Simulation summary

We ran r2SCAN + a Boltzmann size-effect model on Pd2In (Pnma, No. 62) ((110) single crystal, transport along [1-10], fully diffuse surface scattering (p = 0)) (remark: not checked against measurements; its bulk resistivity comes from a calculation that missed its lab check) and found that its line resistivity at 295 K (5 nm CD, aspect ratio 1) is 64.2 micro-ohm cm, its line resistivity at 295 K (10 nm CD, aspect ratio 1) is 41.1 micro-ohm cm and its line resistivity at 295 K (20 nm CD, aspect ratio 1) is 29.4 micro-ohm cm.